Formula & Method & ΔH$_{mix}$ from the Fd$\bar{3}$m end members C and Ge [meV/atom] \\
\hline
3C-germanium carbide & PET-OMat-S (machine-learned potential) & 366.2 \\